Simulation summary

At the PBE+D3(BJ) level, CuAlBr4 [C2/m] shows a heat of formation of -0.94 eV atom⁻¹.